First-principles data

amorphous SiO2 with 4.1 OH groups/nm², O atom (in CH2O; bonded to C, and to Si of the surface) of reacted HCHO (inserted into a surface Si-O bond), 0.69 nm⁻² coverage
functional: r²SCAN on r²SCAN+rVV10 geometries
remark: one small patch, and a learned potential made the glass; the surface is metastable, as it has a lower form; other products may be lower
ground-state QTAIM charge of O: -1.40 e
Bader charge on core-ionised O, counting the hole's positive charge: -0.79 e
change in adsorbate Bader electron population from the ground state to the core-hole state (overestimates electron transfer): 0.28